Computed values

ternary skutterudite Ge3Ir2Se3 in R-3, no. 148; Boltzmann equation in r2SCAN; off-diagonal share of the lattice thermal conductivity at 300 K from r2SCAN Boltzmann transport: 2.00 %; lattice thermal conductivity anisotropy ratio κ_max/κ_min at 300 K (BTE, r2SCAN): 1.06; minimum over directions of the lattice thermal conductivity κ_l at 300 K from r2SCAN Boltzmann transport: 9.37 W/(m·K); average phonon linewidth-to-frequency ratio at 300 K from the Boltzmann transport equation with r2SCAN: 0.40 %; r2SCAN BTE lattice thermal conductivity at 300 K, averaged over x, y and z: 9.76 W/(m·K)